Calculations on orthorhombic Sn2SbNbO6 [Pmm2] with DFT-PBE (remark: doubtful: it includes the strain energy of another functional's geometry) yield an enthalpy of formation of -1.44 eV/atom. Calculations on Au2Hf2MnF14 [C2/m] with PBE+U yield an enthalpy of formation of -3.03 eV/atom. With SevenNet-l3i5 (machine-learned potential), we obtain for MgAgZnSi [F-43m] an enthalpy of formation of 0.09 eV/atom. With DFT (r2SCAN), we obtain for orthorhombic TiOS [Cmmm] (remark: doubtful: it includes the strain energy of another functional's geometry) an enthalpy of formation of -2.26 eV/atom. With optB88-vdW, we obtain for hexagonal WSSe [P-6m2] (P-6m2 ordering, 7% unlike pairs) (remark: doubtful: it includes the strain energy of another functional's geometry) an enthalpy of formation of -0.74 eV/atom. With DFT-PBE, we obtain for monoclinic WMoGe2Si2 [Cm] an enthalpy of formation of -0.20 eV/atom. Calculations on rhombohedral InGa4N2Sb3 [R3m] with PET-OMat-S (machine-learned potential) yield an enthalpy of formation of 0.15 eV/atom. Calculations on monoclinic LaP3O8 [Cm] with DFT (LDA) (remark: doubtful: it includes the strain energy of another functional's geometry) yield an enthalpy of formation of -2.38 eV/atom. Calculations on monoclinic Ir2Ni6GeSi3 [Pm] with DFT-PBEsol yield an enthalpy of formation of -0.53 eV/atom. Calculations on cubic Cu4Br3Cl [Pm-3m] with DFT (r2SCAN) yield an enthalpy of formation of -0.31 eV/atom. With DFT (LDA), we obtain for ScF3 [Pm-3m] an enthalpy of formation of -4.17 eV/atom. Experiment gives it a formation enthalpy of -396 kcal/mol (298 K). Calculations on monoclinic Sb4Se3Te3 [C2] with PET-OMAD-S (machine-learned potential) yield an enthalpy of formation of -0.09 eV/atom. Calculations on rhombohedral Zn5Se2Te3 [R3m] with DFT-PBE yield an enthalpy of formation of -0.53 eV/atom. With TPSS, we obtain for monoclinic SiO2 [C2/m] (remark: doubtful: it includes the strain energy of another functional's geometry) an enthalpy of formation of -2.67 eV/atom. Experiment gives SiO2 (low quartz, P3121) a formation enthalpy of -910.86 kJ/mol (298.15 K, fluorine combustion calorimetry). Calculations on orthorhombic Sr2BiTaO6 [Pmm2] with DFT-PBEsol yield an enthalpy of formation of -2.50 eV/atom. Calculations on trigonal Ga3N2As [P3m1] with MACE-MPA-0 (machine-learned potential) yield an enthalpy of formation of -0.21 eV/atom.